First-principles data

According to r²SCAN+rVV10, NaAlGeTe4 (I-4) has an E<sub>form</sub> of -0.46 eV/atom.
According to r²SCAN, monoclinic Ni<sub>2</sub>Pt (P2/m) has a shear elastic modulus of 95 GPa and a modulus of elasticity of 248 GPa.